DFT results

K2TcCl6, (111) film, about 11 Å thick by HSE06 -> calculated band gap 0.00 eV
CsAgAu2Se2 (No. 12), neutral selenium-on-silver antisite, supercell of 36 atoms by r2SCAN -> mean outward shift of the defect site's first shell of neighbours 0.175 Å, largest shift of a host atom 0.227 Å
Ti3InN2 (No. 194), neutral indium vacancy, supercell of 48 atoms by r2SCAN -> mean outward shift of the defect site's first shell of neighbours -0.005 Å, largest shift of a host atom 0.070 Å
Zr3FeAl3Si2 (No. 189) by PBEsol -> volume 16.2 Å³ per atom